Computed values

formula & symmetry & case & theory & density of states N(E) averaged over approximately E$_{F}$ ± 0.2 eV [states/eV per atom] \\
\hline
hexagonal C1 Nb1 Ru1 Zr1 & P$\bar{6}$m2, No. 187 & - & EV93 & 0.625 \\
HfZrCS & R3m & (11-20) surface, 10.1 Å film & GGA-PBEsol & 0.473 \\